First-principles data

aqueous conversion of [Sn(HPO4)(OH)3(H2O)2]⁻ (octahedral, singlet, ligand bound by 1 phosphoryl O, protonated at phosphoryl O) to [Sn(H2PO4)(OH)4]⁻ (trigonal bipyramidal, singlet, ligand bound by 1 phosphoryl O, protonated at phosphoryl O ×2), balanced by liquid water; ligand, in any protonation state: phosphate by r2SCAN-D4/SMD//B3LYP-D4 with no outer waters (remark: not checked against measurements) => standard Gibbs energy change at 25 °C 9.2 kJ/mol
hydroxylated monoclinic HfO2(-111) surface (2.3 terminal OH/nm², 2.3 bridging OH/nm²), C atom (bonded to 3 H and C; one of 3 alike) of intact adsorbed tBuNH2, 0.76 nm⁻² coverage by PBEsol ΔSCF on r2SCAN+rVV10 geometries (remark: its lab check passed, but had no case like this) => core-level C 1s binding energy (from the vacuum level of the adsorbate-free surface, calibrated to one measured line) 290.15 eV